DFT results

CdZn2Se2Te (space group Cm, no. 8), substitutional chlorine on the selenium site (Cl_Se) (next to 4 Zn), 1 of 12 replaced by PET-MAD-S 1.6 (machine-learned potential) -> ΔE_sub 0.27 eV
Fe11Co2Pt2Ni (space group Pmm2, no. 25) by DFT (r2SCAN) -> density of states within about 0.4 eV of the Fermi energy 0.627 states/eV per atom, spin polarization near E_F -57.02 %, largest atomic spin magnetic moment 3.148 μ_B
Zr6N5 (110) (space group C2/m, no. 12), 9.3 Å thick film by DFT (PBEsol) -> work function 3.35 eV
CaMgY2 (space group P4/mmm), (110) surface, 7.9 Å film by DFT (PBEsol) -> work function 3.09 eV
SrTa4O11 (space group P6322, no. 182), substitutional iron on the tantalum site (Fe_Ta) (site 2 of 2), 1 of 8 replaced by PBEsol+SOC -> M_tot per cell 3.004 μ_B, largest atomic spin magnetic moment 2.255 μ_B, largest absolute orbital contribution to an atom's magnetic moment 0.012 μ_B
Hf3TiNi2Si4 (space group Amm2, no. 38) by MACE-MPA-0 (machine-learned potential) -> VRH shear modulus G 84.15 GPa, E_Hill 214.1 GPa, maximum zone-centre vibrational frequency of the computational cell 382.1 cm^-1, ΔH_mix relative to Ti2NiSi2 (P4/mbm) and Hf2NiSi2 (P4/mbm) -0.556 meV per atom, isotropic Poisson ratio (VRH) 0.272, polycrystalline longitudinal sound velocity 5.494 km s⁻¹
Ta3MoGa2C2 (space group P3m1, no. 156) by DFT (r2SCAN) -> density of states within about 0.4 eV of the Fermi energy 0.390 states/eV per atom
FeSbSe (100) (space group P21/c, no. 14), 11.3 Å thick film by hybrid DFT (HSE06) -> conduction band minimum below the vacuum level 4.26 eV
PtPd2Cu (110) (space group Cmcm, no. 63), 10.8 Å thick film by DFT (r2SCAN) -> surface formation energy 1.98 J m-2
CsCuSe4 (space group P212121), neutral Ar interstitial, 48-atom cell by hybrid DFT (HSE06) -> theoretical max. energy gap near E_F 1.899 eV, theoretical electronic gap between occupied and empty levels 1.899 eV
V5S4 (space group I4/m), Pd substituting for V (7-fold site), 1 in 15 by optB88-vdW (remark: doubtful: the average over energy may be far from the value at the Fermi level itself, and can even change the other way) -> density of states within about 0.4 eV of the Fermi energy 0.624 states/eV per atom
ZrCoSi3 (100) (space group Cmmm, no. 65), 5.7 Å thick film by DFT (PBEsol) -> theoretical energy band gap 0.00 eV
Mn2NiO8, 2D slab by DFT (PBEsol) -> conduction band minimum below the vacuum level 7.24 eV
ScBi4SbTe9 (space group Cm), Pb substituting for Bi (site 3 of 4), 1 in 12 by vdW-DF-cx (remark: doubtful: it includes the strain energy of another functional's geometry) -> ΔE_sub 0.10 eV
PrGeSi (space group Imma) by hybrid DFT (HSE06) -> density of states within about 0.2 eV of the Fermi energy 0.359 states/eV per atom, spin polarization near E_F 7.28 %, largest atomic spin magnetic moment 1.993 μ_B
MgIn2Se4 (101) (space group I-42m, no. 121), 20.7 Å thick film by DFT-LDA -> conduction band minimum below the vacuum level 5.27 eV